Calculated properties

Compound; Symmetry; Case; Method; Total magnetic moment per atom [μ_B/atom]
silver chromium manganese selenide AgCr4MnSe8; F-43m; -; SCAN+rVV10; 1.14
FeNi4Cu2; C2/m; -; r2SCAN; 0.76
FeOI; P2/c; -; B1WC; 0.00
cerium ruthenium aluminum carbide Ce2Ru2Al2C; C2/m; [100] axis strained uniaxially by -1%; PBEsol; 0.12